DFT results

Hg3MgSO3 [#156] by MACE-MPA-0 (machine-learned potential) (remark: doubtful: the cell and its end members may not have kept one structure) -> mixing enthalpy with respect to P3m1 MgHg3O4 and P3m1 MgHg3S4 125.1 meV atom⁻¹